Simulation summary

## atomic Br adsorbed on Al-terminated Al3Ta(110) precovered with 8.6 C per nm², 1.4 nm² cell
rev-vdW-DF2 results
remark: the surface itself rearranges; the layer rearranges into a lower form than its reference; the layer has a lower arrangement that the search missed; may include a further rebuilding of the surface
work function change on adsorption: 0.02 eV
highest harmonic wavenumber of the adsorbate: 155 cm-1